compound & symmetry & method & valence-band spin splitting [meV] & valence-band spin-splitting strength α$_{v}$ [eV Å] & spin splitting Δ$_{CB}$ [meV] & linear spin-splitting coefficient of the conduction band [eV Å] \\
\hline
LiCd$_{4}$Ge$_{5}$O$_{14}$(OH) & #2 & r2SCAN with spin–orbit coupling & 0.00 & 0.00 & 0.00 & 0.00 \\
monoclinic CuCaSbSe3 & P21/m, no. 11 & r2SCAN with spin–orbit coupling & 0.00 & 0.00 & 0.00 & 0.00 \\
MgB$_{2}$C$_{2}$ & #64 & r2SCAN with spin–orbit coupling & 0.00 & 0.00 & 0.00 & 0.00 \\
Fr2AgInCl6 & Fm-3m & r2SCAN with spin–orbit coupling & 0.00 & 0.00 & 0.00 & 0.00 \\